the reaction CHNH2* → NH2* + CH* on Si-terminated C49-TiSi2(021) (axes a < c < b) was studied in rev-vdW-DF2, where its C-N distance in the transition state (breaking bond) equals 2.03 Å, its magnitude of the transition state's imaginary frequency (rigid slab) equals 481 cm-1, its net Bader charge on the adsorbate in the transition state equals -1.46 e and its zero-point correction to the forward barrier equals -0.11 eV.
Within rev-vdW-DF2, the surface reaction CHNH2_ads → NH2_ads + CH_ads over Ni(111) is found to have a C-N distance in the transition state (breaking bond) of 2.09 Å, a magnitude of the transition state's imaginary frequency (rigid slab) of 394 cm-1, a net Bader charge on the adsorbate in the transition state of -0.51 e and a zero-point correction to the forward barrier of -0.10 eV.